DFT results

[DFT-r2SCAN] ordered Al2Hf0.5Ti0.5O5 (space group Amm2, orthorhombic) (remark: doubtful: two programs disagree under PBEsol): static dielectric constant = 20.7
[DFT-PBEsol] AuScO2 (space group R-3m, rhombohedral): static dielectric constant = 15.2
[DFT-r2SCAN] Rb2PdAsP (space group P2_1/m, monoclinic), under biaxial strain of +1.2% in the (001) plane: static dielectric constant = 11.4
[DFT-PBEsol] ordered RbCaAs0.5Sb0.5 (space group P4mm, tetragonal): static dielectric constant = 12.7
[DFT-PBEsol] RbGaF3 (space group P-1): static dielectric constant = 6.5
[DFT-PBEsol] ordered Ba0.5Sr0.5Cu2O2 (space group I-4m2, tetragonal): static dielectric constant = 20.2
[DFT-r2SCAN] NiAs-type MgTe (space group P6_3/mmc, hexagonal), under biaxial strain of -3% in the (11-20) plane: static dielectric constant = 16.5 [experimental value: unstrained MgTe (β, wurtzite, P63mc): static permittivity 6.1]
[DFT-r2SCAN] zincblende AlP, [110], [001] shear strain component = +1.5%: static dielectric constant = 9.5 [experimental value: unstrained AlP (zincblende, F-43m): static permittivity 9.8]